DFT results

vdW-DF-C09 predicts that RuSi2 (Immm, #71) has a DOS within ~0.4 eV of EF of 0.228 states/eV per atom.

mTASK gives Mo2WIn3O12 (C2/m, #12) (lattice fixed to that of Mo2WAl3O12) a DOS within ~0.4 eV of EF of 0.174 states/eV per atom.

hybrid DFT (HSE06) gives NpSn3 (Pm-3m, #221) (ε_biax = +1.5% in the (001) plane) a DOS within ~0.4 eV of EF of 0.508 states/eV per atom and a maximum local spin moment of 3.918 Bohr magnetons. When unstrained NpSn3 (AuCu3 type, Pm-3m) is measured, the ordered moment is 0.3 μB (for Np, Mössbauer resonance).

GAM gives Sc3IrRhGa (I4/mmm) (on the lattice of Sc3IrRhSn) a DOS within ~0.4 eV of EF of 0.571 states/eV per atom.

DFT (PBEsol) gives Ag2CuAsSe4 (Aem2, #39) a DOS within ~0.4 eV of EF of 0.512 states/eV per atom and an energy difference ΔE with respect to the I-4 ordered configuration of 46.20 meV atom⁻¹.

LDA (VWN) gives Pt5Ga3 (Pbam, #55) a DOS within ~0.4 eV of EF of 0.303 states/eV per atom.

rev-vdW-DF2 predicts that Lu2Br5 (P2_1/m, #11) (uniaxially strained by +1.5% along [010]) (remark: doubtful: the average over energy may be far from the value at the Fermi level itself, and can even change the other way) has a DOS within ~0.4 eV of EF of 0.369 states/eV per atom.

hybrid DFT (HSE06) gives ScTi5N6 (C2/m) (at 4 GPa) a DOS within ~0.4 eV of EF of 0.282 states/eV per atom.

DFT (PBEsol) gives MgHfRh4Zn2 (P4/mmm) (P4/mmm order with 100% unlike pairs) a DOS within ~0.4 eV of EF of 0.398 states/eV per atom.

r²SCAN+D3(BJ) predicts that ScMo2AlIn3 (Cmmm, #65) (Cmmm ordered phase, 50% dissimilar pairs) has a DOS within ~0.4 eV of EF of 0.531 states/eV per atom.

DFT (PBEsol) gives MnFePtNi9 (P4mm) (-2.4% biaxial strain in the (001) plane) a DOS within ~0.4 eV of EF of 1.202 states/eV per atom, a degree of spin polarisation around EF of -26.83 %, a maximum local spin moment of 3.128 Bohr magnetons, an E(ε) − E(0) of 12.13 meV atom⁻¹ and a mean in-plane stress (negative in compression) of -7.798 GPa.

BEEF-vdW predicts that MoPt3Te8 (C2/m, #12) (remark: doubtful: the average over energy may be far from the value at the Fermi level itself, and can even change the other way) has a DOS within ~0.4 eV of EF of 0.497 states/eV per atom.

DFT (PBEsol) gives HfTiC (R3m) a DOS within ~0.4 eV of EF of 0.460 states/eV per atom.

MS-PBEl gives C12H8Br2AuN4 (P-1, #2) (pressure: 2.5 GPa) (remark: doubtful: the average over energy may be far from the value at the Fermi level itself, and can even change the other way) a DOS within ~0.4 eV of EF of 0.104 states/eV per atom.

DFT (r2SCAN) predicts that Cr2TiW2N5 (P3m1, #156) (P3m1 ordered phase, 5% dissimilar pairs) has a DOS within ~0.4 eV of EF of 0.456 states/eV per atom, a degree of spin polarisation around EF of 62.08 % and a maximum local spin moment of 1.805 Bohr magnetons.

hybrid DFT (HSE06) gives SrCa2Cr3Ni3P6 (F222) a DOS within ~0.4 eV of EF of 0.359 states/eV per atom.

DFT (PBEsol) gives Ca4FeNi2C5 (C2/m, #12) (+3% biaxial strain in (001), no Poisson relaxation) (remark: not the ground state) a DOS within ~0.4 eV of EF of 0.428 states/eV per atom, a degree of spin polarisation around EF of -49.71 %, a maximum local spin moment of 1.921 Bohr magnetons and a mean in-plane stress (negative in compression) of 4.655 GPa.

hybrid DFT (HSE06) gives Sn2SbTeSe3 (C2) a DOS within ~0.4 eV of EF of 0.283 states/eV per atom.

HLE17 predicts that Sr3Cr2C8 (R-3m, #166) (remark: doubtful: the average over energy may be far from the value at the Fermi level itself, and can even change the other way) has a DOS within ~0.4 eV of EF of 0.576 states/eV per atom.

LAK predicts that Ta2WMoSe8 (P-6m2, #187) has a DOS within ~0.4 eV of EF of 0.336 states/eV per atom.

DFT (PBEsol) gives Fe14CoNi (I4/mmm) a DOS within ~0.4 eV of EF of 0.937 states/eV per atom, a degree of spin polarisation around EF of 5.45 % and a maximum local spin moment of 2.413 Bohr magnetons.

DFT (r2SCAN) predicts that neptunium disilicide (C2/c, #15) has a DOS within ~0.4 eV of EF of 0.795 states/eV per atom and a maximum local spin moment of 3.693 Bohr magnetons.

DFT (r2SCAN) gives CoTl2 (Fddd, #70) a DOS within ~0.4 eV of EF of 0.596 states/eV per atom, a degree of spin polarisation around EF of -34.49 % and a maximum local spin moment of 1.779 Bohr magnetons.

DFT (PBEsol) gives VW3Se7Te (P3m1, #156) a DOS within ~0.4 eV of EF of 0.192 states/eV per atom, a degree of spin polarisation around EF of -7.53 % and a maximum local spin moment of 0.978 Bohr magnetons.